Computed values

| Formula | Symmetry | Method | Remark | Energy of mixing from Sr2Ir and Sr2Ru in the Fm-3m structure [meV/atom] |
|---|---|---|---|---|
| Sr8RuIr3 | Pm-3m, no. 221 | OFR2 | doubtful: the cell and its end members may not have kept one structure | -0.778 |